Calculated properties

Compound, Case, Theory, Remark, Bader charge of the reacting W atom at the transition state [e], Bader charge of the reacting Si atom at the transition state [e], Bader charge of the reacting C atom at the transition state [e]
clean W(110) surface, "reaction SiMe2(nOct)(NMe2) → SiC11H26N* + CH3* (SiMe2(nOct)(NMe2) = (dimethylamino)dimethyl(octyl)silane), 1.48 nm² supercell", r2SCAN+rVV10, crowded by its periodic images, 0.10, 2.40, -0.70